Simulation summary

Zr8Au4Zn3Hg (space group Immm, No. 71)
functional: GGA-PBEsol
DOS within ~0.4 eV of E_F: 0.918 states/eV per atom
mixing enthalpy with respect to I4/mmm Zr2AuZn and I4/mmm Zr2AuHg: 1.919 meV/atom

Pt5Ni3Si8 (space group Pm), neutral Pt vacancy (site 1 of 5), 32-atom cell
functional: GGA-PBEsol
DOS within ~0.4 eV of E_F: 0.256 states/eV per atom

Ca2Ni3CuGa4 (space group P-4m2, No. 115), neutral vacant nickel site (5-fold site), 30-atom supercell
functional: r²SCAN
DOS within ~0.4 eV of E_F: 0.532 states/eV per atom

Ni3Sb (space group Pm-3n, No. 223), lead on the antimony site, substitution level 1/8
functional: GGA-PBEsol
DOS within ~0.4 eV of E_F: 1.232 states/eV per atom